r²SCAN gives orthorhombic Sc2CoAs [Amm2] a shortest Co–As bond length of 2.53 angstrom and a shortest Sc–Co bond length of 2.68 angstrom.